Simulation summary

compound & case & theory & remark & G(products) − G(reactants) at 25 °C with each gas at 1 bar [eV] & G(products) − G(reactants) at 400 °C with each gas at 1 bar [eV] & G(products) − G(reactants) at 900 °C with each gas at 1 bar [eV] \\
\hline
H-containing amorphous SiOCN (11 at.% H, simulated as Si$_{40}$O$_{40}$N$_{18}$C$_{10}$H$_{14}$) & reaction Si-N + HBr → Si-Br + H-N of one molecule with one Si-N bond, one site selected as typical, initial bond length 1.73 Å, attacked Si linked to 3 O and 1 N, leaving-group N to 3 Si at 115° and 122° to the bond being broken & r²SCAN+rVV10 & this method missed its lab check on reaction energies; the glass is a bond-switching model & 1.20 & 1.78 & 2.54 \\
Ta$_{3}$N$_{5}$ (amorphous) & reaction Ta-N + HBr → Ta-Br + H-N of one molecule with one Ta-N bond, single representative site, r(Ta–N) = 2.12 Å, 6 N on the attacked Ta, 4 Ta on the leaving N, angles to the bond 88°/99°/171° & r²SCAN+rVV10 & this method missed its lab check on reaction energies; a learned potential made the glass; other bonds change too; the search is unsure in glasses with a metal & 2.83 & 3.49 & 4.34 \\